compound; space group; case; functional; result
Sr2TiRuO6; P4/mmm; +1.2% (100) biaxial strain; PET-OMat-S (machine-learned potential); atomic volume 12.5 Å^3/atom
CdHgSTe; R3m; -; DFT-PBE; "lattice parameter a 4.466 Å; c-axis lattice parameter 21.87 Å; density 6.233 g cm⁻³; avg. NN distance rNN 2.649 Å"
Ga2CS; P3m1; -; DFT-PBEsol; "c-axis lattice parameter 6.105 Å; density 4.807 g cm⁻³"
FeNbSe4; Cm; -; DFT (r2SCAN); DOS(EF) 0.240 states/eV per atom
TiWO5; Amm2; -2.4% biaxial strain in the (001) plane; DFT-PBEsol; atomic volume 12.6 Å^3/atom
SiO2 (silicon dioxide); P6_222; -; WC; relative total energy (P1 phase taken as zero) -36.23 meV per atom
MnFe2; C2/m; +1.5% (001) biaxial strain; DFT-PBEsol; "average DOS within approximately ±0.4 eV of the Fermi level 1.183 states/eV per atom; largest local magnetic moment (spin contribution) 1.532 μ_B; direction-averaged in-plane stress σip (positive for tension) 7.555 GPa"
Li2PTaO6; R3; -; DFT-PBE; me* 1.20 m_0